Simulation summary

Task: estimate the HSE06 on r²SCAN geometries result for an O atom (neighbours Zn at 1.95 Å (which has 4 O), Zn at 1.97 Å (4 O), In at 2.21 Å (4 O), In at 2.49 Å (5 O); 3.15 Å from the defect) at an O vacancy (charge +1; the missing O was bonded to 1 In and 2 Zn; nearest metals Zn at 1.7 Å, In at 1.9 Å, Zn at 2.3 Å, In at 3.3 Å and Zn at 3.3 Å) in amorphous InGaZnO4 (cooled at 270 K/ps) (remark: a learned potential made the glass; it may ionize in a larger cell; this form is never the stable one in HSE06).
Answer: s-orbital spin population in the atom's PAW sphere 0.010 electrons and p-orbital spin population in the atom's PAW sphere 0.082 electrons